First-principles data

Ni substituting for Mo in free-standing monolayer 2H-MoS2 / r2SCAN+rVV10 (remark: a lower bound, as the guest's own compounds aren't counted; not checked against measurements) / formation energy of the neutral defect under Mo-rich conditions, with μ_Ni referenced to fcc Ni 4.65 eV / formation energy of the neutral defect under S-rich conditions, with μ_Ni referenced to fcc Ni 1.88 eV
Ti on W's site beside an adatom of H in free-standing monolayer 2H-WSe2 / HSE06 hybrid DFT (remark: the same atoms are lower as another defect; not checked against measurements) / formation energy when neutral (from hcp Ti, H2 gas and bcc W) -0.15 eV